Computed values

1. zinc-blende BP [F-43m, no. 216], nitrogen interstitial: hybrid DFT (HSE06) closest nitrogen–boron distance, charge state +1 1.40 Å, closest nitrogen–boron distance, charge state -1 1.39 Å